DFT results

With MACE-MPA-0 (machine-learned potential), we obtain for tetragonal lithium orthophosphate in I-42m a bulk modulus of 69 GPa.